Computed values

Zn2AlBa12 (space group I4/m); r2SCAN+SOC (remark: doubtful: it includes the strain energy of another functional's geometry); ΔE_f: -0.08 eV per atom